First-principles data

gas-phase dissociative ionization e⁻ + PMe2(OiPr) → PMe(OiPr)⁺ + CH3 + 2 e⁻ by PBE0-D3(BJ)//ωB97X-D3(BJ) (remark: not checked against measurements) → reaction threshold energy from thermochemistry at 0 K 9.91 eV
gas-phase dissociative ionization e⁻ + ZrF(NMe2)2 → ZrF(NMe2) + NMe2⁺ (rearranged) + 2 e⁻ by ωB97M-V//ωB97X-D3(BJ) (remark: not checked against measurements; a ground state's spin is unsure) → reaction threshold energy from thermochemistry at 0 K 9.83 eV
the gas-phase ion-pair formation e⁻ + P(NMe2) → P⁻ + NMe2⁺ (rearranged) + e⁻ by ωB97M-V//ωB97X-D3(BJ) (remark: not checked against measurements) → reaction threshold energy from thermochemistry at 0 K 7.98 eV
gas-phase dissociative ionization of Co(CO)(NO)(thf) forming THF⁺ and neutral Co(CO)(NO) plus 2 e⁻, thf: tetrahydrofuran by B2GP-PLYP-D3(BJ)//ωB97X-D3(BJ) (remark: not checked against measurements) → reaction threshold energy from thermochemistry at 0 K 9.90 eV